Compound; Case; Method; Result
gaseous Pt(CO)2(NMe3); name: dicarbonyl(trimethylamine)platinum; ωB97M-V//ωB97X-D3(BJ); "Pt 5d contribution to the orbital from which the electron is removed in vertical ionisation 42 %; N 2p contribution to the orbital from which the electron is removed in vertical ionisation 21 %; C 2p contribution to the orbital from which the electron is removed in vertical ionisation 11 %; O 2p contribution to the orbital from which the electron is removed in vertical ionisation 10 %; H 1s contribution to the orbital from which the electron is removed in vertical ionisation 5 %; rms radius of the orbital vacated by ionization without geometry relaxation 2.0 Å"
gaseous Pt(OH)(dmap); name: (1-dimethylamino-2-propoxo)(hydroxo)platinum; ωB97M-V//ωB97X-D3(BJ); "Pt 5d contribution to the orbital from which the electron is removed in vertical ionisation 52 %; O 2p contribution to the orbital from which the electron is removed in vertical ionisation 37 %; Pt 6s contribution to the orbital from which the electron is removed in vertical ionisation 6 %; rms radius of the orbital vacated by ionization without geometry relaxation 1.6 Å"